DFT results

Within GGA-PBEsol, V5Au in P2/m, #10 (remark: doubtful: it relaxed to a cell whose proportions differ from the given one's by over 8%) is found to have a N(E) within ~0.4 eV of EF of 1.023 states/eV per atom, a GH of 76.20 GPa, an E_VRH of 203.2 GPa, a Voigt-Reuss-Hill Poisson ratio ν_VRH of 0.333, a polycrystalline P-wave velocity of 5.742 km/s and a transverse sound velocity vt of the polycrystalline aggregate of 2.873 km/s. W substituting for Ta (W_Ta) in D022 TaAl3 in I4/mmm, #139 (substituted fraction x = 1/9) was studied in r²SCAN+SOC, where its N(E) within ~0.4 eV of EF equals 0.178 states/eV per atom.